Computed values

Nb6CrRu in I4/mmm by r²SCAN → NN Nb–Cr separation 2.74 Å, NN Nb–Ru separation 2.74 Å, nearest-neighbour spacing d(Nb–Nb) 2.80 Å
MnF₄ (manganese tetrafluoride) in C2/c, #15 by r²SCAN+U+rVV10 → NN Mn–F separation 1.70 Å
Sr3SnN in P63/mmc by r²SCAN+rVV10 → NN Sr–N separation 2.52 Å, NN Sr–Sn separation 3.66 Å
RbSrNbS4 in P21/m by r²SCAN+rVV10 → NN Nb–S separation 2.27 Å, NN Sr–S separation 3.02 Å, NN Rb–S separation 3.35 Å
CaYV₂O₆ in P2₁, #4 by r²SCAN+U → NN V–O separation 1.82 Å, NN Y–O separation 2.25 Å, NN Ca–O separation 2.28 Å
beta-copper pyrovanadate by r²SCAN+U → NN V–O separation 1.65 Å, NN Cu–O separation 1.92 Å
Ce5Am3N8 in R-3m by r²SCAN → NN Ce–N separation 2.49 Å, NN Am–N separation 2.55 Å
Na2UN3 in C2/m by r²SCAN → NN U–N separation 1.94 Å, NN Na–N separation 2.36 Å
Eu2BiNbO6 in C2/m by r²SCAN → NN Nb–O separation 2.00 Å, NN Bi–O separation 2.33 Å, NN Eu–O separation 2.46 Å
C₁₆H₁₆BLiO₂₀ in I4̄, #82 by r²SCAN+rVV10 → NN H–C separation 1.09 Å, NN C–O separation 1.20 Å, NN B–O separation 1.47 Å, NN Li–O separation 1.92 Å
CsUBr5 in C2/c by r²SCAN+U → NN U–Br separation 2.72 Å, NN Cs–Br separation 3.68 Å
LaZrN2 in R-3m by r²SCAN → NN Zr–N separation 2.30 Å, NN La–N separation 2.62 Å
Sc2Fe in I4/mmm by r²SCAN → NN Sc–Fe separation 2.66 Å
Sc₆SnSe₄ in Cmcm, #63 by r²SCAN → NN Sc–Se separation 2.61 Å, NN Sc–Sn separation 2.92 Å
GdThTe₄ in Imm2, #44 by r²SCAN+rVV10 → NN Gd–Te separation 3.08 Å, nearest-neighbour spacing d(Te–Te) 3.08 Å, NN Th–Te separation 3.13 Å
LiMgIn₂Br₅ in Cmc2₁, #36 by r²SCAN+rVV10 → NN Li–Br separation 2.45 Å, NN Mg–Br separation 2.67 Å, NN In–Br separation 3.11 Å
LiHfNiGa in F4̄3m, #216 by r²SCAN → NN Hf–Ni separation 2.61 Å, NN Li–Ga separation 2.61 Å, NN Li–Hf separation 2.61 Å
CeIrAl in Pnma by r²SCAN → NN Ir–Al separation 2.59 Å, NN Ce–Ir separation 2.83 Å
ZrV₃Rh₆ in P2₁/m, #11 by r²SCAN → NN V–Rh separation 2.49 Å, NN Zr–Rh separation 2.68 Å
InAlRuO₆ in P3̄1c, #163 by r²SCAN → NN Al–O separation 1.89 Å, NN Ru–O separation 1.91 Å, NN In–O separation 2.18 Å
Ba₈Pt₃S in R3̄m, #166 by r²SCAN+rVV10 → NN Ba–Pt separation 3.11 Å, NN Ba–S separation 3.15 Å
Rh₆Ga₅Ge in Cmmm, #65 by r²SCAN → NN Rh–Ga separation 2.59 Å, NN Rh–Ge separation 2.59 Å
SrCuAu₂ in R3̄m, #166 by r²SCAN → NN Cu–Au separation 2.65 Å, NN Sr–Au separation 3.25 Å
Zr₂GeSiTe₂ in P4̄m2, #115 by r²SCAN+rVV10 → NN Ge–Si separation 2.63 Å, NN Zr–Ge separation 2.84 Å, NN Zr–Te separation 2.94 Å
YNi₄Ga in P6̄m2, #187 by r²SCAN → nearest-neighbour spacing d(Ni–Ni) 2.39 Å, NN Ni–Ga separation 2.42 Å, NN Y–Ni separation 2.89 Å
HfNiBi in Pmma by r²SCAN+rVV10 → nearest-neighbour spacing d(Ni–Ni) 2.45 Å, NN Hf–Ni separation 2.64 Å, NN Ni–Bi separation 2.70 Å
Sc₂Zn₁₅In₂ in R3̄m, #166 by r²SCAN → nearest-neighbour spacing d(Zn–Zn) 2.47 Å, NN Zn–In separation 2.71 Å, NN Sc–Zn separation 3.07 Å
Ho2Cu2O2SeS in P4mm by r²SCAN → NN Ho–O separation 2.21 Å, NN Cu–S separation 2.36 Å, NN Cu–Se separation 2.54 Å
KNiCoCl6 in P312 by r²SCAN+U+rVV10 → NN Co–Cl separation 2.27 Å, NN Ni–Cl separation 2.39 Å, NN K–Cl separation 3.07 Å
La2AuAl6Si4 in R-3m by r²SCAN → NN Al–Si separation 2.52 Å, NN Au–Al separation 2.57 Å, NN La–Si separation 3.10 Å
MnV(PO4)2F2 in P-1 by r²SCAN+U → NN P–O separation 1.52 Å, NN V–F separation 1.82 Å, NN Mn–O separation 1.90 Å
HfMnIr₂ in Fm3̄m, #225 by r²SCAN → NN Hf–Ir separation 2.74 Å, NN Mn–Ir separation 2.74 Å